DFT results

Bi2FeAlO6 (C2/m, No. 12) by r2SCAN+U => volume 13.3 Å³ per atom
ScOs2B2 (Fddd, No. 70) by DFT (r2SCAN) => magnetic moment 0.00 μB per atom
marcasite-type OsSb2 by hybrid DFT (HSE06) => calculated band gap 0.84 eV; vs experiment: band gap 0.2 eV
AgTaS3 (Cmcm) by r2SCAN+rVV10 => magnetic moment 0.00 μB per atom
DyB3O6 (P1, No. 1) by hybrid DFT (HSE06) (remark: 4f levels left out) => calculated least direct gap 7.24 eV
Mn2F5 (C2/c), transition: Curie by r2SCAN+U+rVV10 fit to orders => Curie-Weiss temperature by the fit to orders 247 K; vs experiment: Mn2F5 (phase not stated): Curie-Weiss temperature -45 K (magnetic susceptibility)
CaNi2Ge2 (I4/mmm, No. 139) by DFT-PBEsol => density 6.26 g/cm³, states at Fermi level 0.60 per eV per atom
ordered Mg0.5Cd0.5SiP2 (Pc, No. 7) by DFT (r2SCAN) => density 3.11 g/cm³, energy above competing phases 2 meV/atom, cohesive energy 3.61 eV/atom